First-principles data

Sr7In3N2 (Cmmm) / r2SCAN+rVV10 / ρ_calc 4.63 g/cm³ / energy relative to competing phases 19 meV atom⁻¹ / crystal binding energy relative to isolated atoms 3.25 eV atom⁻¹ / N(EF) 0.51 per eV per atom
Ag8Hg4Sn3TcSe16 (Cm) / r2SCAN+rVV10 / ρ_calc 6.46 g/cm³ / energy relative to competing phases 74 meV atom⁻¹ / crystal binding energy relative to isolated atoms 2.99 eV atom⁻¹
Sr2Bi2Se5 (P-3m1), lithium interstitial / the study of a defect (r2SCAN+rVV10, against HSE06's band edges) / formation energy of the defect with the Fermi level at mid-gap, under growth conditions that favour it 0.01 eV / interstitial E_f at EF = Eg/2 (elemental chemical potential) -1.81 eV
Fe3Co (P4/mmm), (110) surface / RPBE / surface energy per unit area 2.35 J/m2
Tb5Pd2Sb (I4/mcm) / r2SCAN / shear modulus 23 GPa / elastic modulus 63 GPa
LiCu6Zn3 (P2_1/m) / r2SCAN / bulk elastic modulus 118 GPa
LiErO2 (P2_1/c), (10-1) surface / r2SCAN (remark: 4f levels left out) / valence band maximum below the vacuum level 5.25 eV
LaNi2Rh3 (P6/mmm), (21-31) surface, non-spin-polarized / r2SCAN / surface energy per unit area 2.01 J/m2
TaSe (P-6m2) / r2SCAN / formation energy -0.33 eV atom⁻¹
Ti4GaN2 (P6_3/mmc), (0001) surface / r2SCAN / surface energy per unit area 2.19 J/m2
LuOI (P4/nmm) / DD-r2SCANH with spin-orbit coupling / lowest direct band-to-band transition energy minus band gap in DD-r2SCANH 0.22 eV
CoB (Pnma), (210) surface / r2SCAN / r2SCAN energy change on adsorption of H2O without dissociation -0.58 eV
SnIrSe (P2_1/c) / HSE06 / calculated min. direct gap 1.41 eV / calculated SOC-corrected band gap 0.92 eV
Sr3CdO4 (Pm-3m) / HSE06 / electron complexity factor (HSE06) 1 / minimum eigenvalue of the electron effective mass tensor at the HSE06 level 0.24 m_e / HSE06 electron effective mass along the heaviest direction 0.24 m_e / assured electron complexity factor (HSE06) 1 / assured electron density-of-states effective mass (HSE06) 0.24 m_e / minimum vertical separation between the two lowest conduction bands near the CBM (HSE06, up to 5 eV) 3.46 eV
NaLi3SiO4 (I4/m) / r2SCAN / shear modulus 31 GPa / elastic modulus 82 GPa
BaCu4Ge2 (R-3m), (0001) surface / RPBE (remark: on (0001), with the saddle 0.30 eV below the gas) / RPBE activation energy for H2O dissociation from the gas phase 0.00 eV
In2SnBr6 (R3) / r2SCAN with spin-orbit coupling / r²SCAN spin-splitting energy ΔE at the VBM 17 meV / linear spin-splitting coefficient at the valence band maximum (r2SCAN) 0.07 eV Å / proportion of Rashba-type spin texture at the VB edge calculated with r²SCAN 71 % / r2SCAN share of the spin texture along one axis near the VBM 47 % / overall uniaxial spin fraction at the valence band maximum in r²SCAN 47 %
NiP (Pbca), (010) surface / the study of adsorption in HSE06 (starting from r2SCAN's structures) / adsorption energy E_ads of COOH calculated with the HSE06 hybrid functional -0.71 eV
Mg2HfIr3 (Cmmm) / r2SCAN / V/N 15.6 Å^3/atom
Zn3Al2Te6 (R3) / r2SCAN+rVV10 / formation energy -0.53 eV atom⁻¹
Sc6Al2O (P-3m1) / r2SCAN / bulk elastic modulus 82 GPa
Ag2CdO4 (I4_1/a) / r2SCAN / shear modulus 45 GPa / elastic modulus 121 GPa
Na2PbIn2O6 (C2/m) / r2SCAN / total magnetic moment per atom 0.00 μB/atom
NdIr2 (Fd-3m), (110) surface / PBEsol / surface energy per unit area 2.12 J/m2